* AlS [R-3m]: rev-vdW-DF2 atomic volume 22 Å3/atom